DFT results

[CHGNet 0.3.0 (machine-learned potential)] WSiC₂ (P6₃mc), +3% [11-20] uniaxial strain, lateral dimensions fixed: E_strained − E_unstrained = 9.697 meV per atom, uniaxial stress (+ tensile, − compressive) = 8.241 GPa
[Stillinger-Weber (force field)] CdZn₂SeTe₂ (Cm), under biaxial strain of -1.2% in the (010) plane: E_strained − E_unstrained = 2.582 meV per atom, average in-plane normal stress (+ tensile, − compressive) = -1.236 GPa
[PET-OMat-S (machine-learned potential)] orthorhombic CrVO₄, under biaxial strain of +1.6% in the (010) plane (remark: not the ground state): E_strained − E_unstrained = 3.939 meV per atom, average in-plane normal stress (+ tensile, − compressive) = 3.170 GPa
[SevenNet-0 (machine-learned potential)] Ge₄N₄OS (Cm), +2% [010] uniaxial strain, lateral dimensions fixed: E_strained − E_unstrained = 2.509 meV per atom, uniaxial stress (+ tensile, − compressive) = 2.688 GPa
[PBE+D3(BJ)] ZrSnAs₂I₂ (P2/m), under biaxial strain of +3% in the (100) plane (remark: doubtful): E_strained − E_unstrained = 4.905 meV per atom
[PBE] ordered Hf₀.₂₅Ti₀.₇₅Si₂ (C222), under biaxial strain of -2.4% in the (001) plane (remark: doubtful): E_strained − E_unstrained = 24.11 meV per atom
[SevenNet-l3i5 (machine-learned potential)] monoclinic ZrO2 (P21/c), +2.4% uniaxial strain along [100], other dimensions held: E_strained − E_unstrained = 6.408 meV per atom, uniaxial stress (+ tensile, − compressive) = 7.013 GPa
[SevenNet-l3i5 (machine-learned potential)] Mg2AuCu3 (R-3m), +1.5% biaxial strain in the (0001) plane, other dimensions held: E_strained − E_unstrained = 4.539 meV per atom, average in-plane normal stress (+ tensile, − compressive) = 2.990 GPa
[PBE] Pb₂HfTiO₆ (Pmm2), (001) plane strained biaxially by -3%, remaining dimensions unchanged: E_strained − E_unstrained = 27.78 meV per atom, average in-plane normal stress (+ tensile, − compressive) = -10.99 GPa
[PET-OMAD-S (machine-learned potential)] BaSnO2 (P4mm), -1.5% biaxial strain in the (001) plane: E_strained − E_unstrained = 3.153 meV per atom, average in-plane normal stress (+ tensile, − compressive) = -2.271 GPa
[PET-OMat-S+D3(BJ) (machine-learned potential)] K2Na3Ag3Se4 (Cm), +2% biaxial strain in the (001) plane: E_strained − E_unstrained = 3.084 meV per atom, average in-plane normal stress (+ tensile, − compressive) = 0.901 GPa
[MACE-MPA-0 (machine-learned potential)] Na₄CuPdF₈ (P-1), under biaxial strain of +0.8% in the (100) plane: E_strained − E_unstrained = 0.287 meV per atom, average in-plane normal stress (+ tensile, − compressive) = 0.413 GPa
[PET-OMat-S (machine-learned potential)] AuAg₂CuIn₁₂ (Pmm2), under biaxial strain of +1.6% in the (100) plane: E_strained − E_unstrained = 1.076 meV per atom, average in-plane normal stress (+ tensile, − compressive) = 0.398 GPa
[PBE0+D3(BJ)-ATM] AlGaV₂Se₈ (C2), under biaxial strain of +0.75% in the (001) plane (remark: doubtful: it includes the strain energy of another functional's geometry): E_strained − E_unstrained = 0.334 meV per atom
[SevenNet-l3i5+D3(BJ) (machine-learned potential)] Al4As3Sb (Cm), +1% biaxial strain in the (010) plane, other dimensions held: E_strained − E_unstrained = 2.301 meV per atom, average in-plane normal stress (+ tensile, − compressive) = 1.473 GPa
[PET-MAD-S 1.6 (machine-learned potential)] clinopyroxene MgGeO₃, under uniaxial strain of +2.4% in the [001] direction: E_strained − E_unstrained = 4.199 meV per atom, uniaxial stress (+ tensile, − compressive) = 5.198 GPa